DFT results

| Compound | System | Functional | Remark | Result |
|---|---|---|---|---|
| NO on fluorinated wurtzite ZnO(10-10) with 11.9 F/nm² | coverage 0.75 per nm², intact | r2SCAN+rVV10 | the gap nearly closes, so it's sensitive to the cell and method; the surface is metastable, as it has a lower form | q_ads (Bader, net) 0.01 e; adsorption-induced vacuum level shift -0.15 eV; absolute Hirshfeld spin moment of the adsorbate 0.88 Bohr magnetons |
| H/Ru(10-15) (EtCp precoverage 1.8 nm⁻²) | 1.69 nm² cell | rev-vdW-DF2 | - | total net Bader charge summed over the adsorbate atoms -0.29 e; adsorption-induced work function shift Δφ -0.03 eV; harmonic ν_max of the adsorbate 1128 1/cm |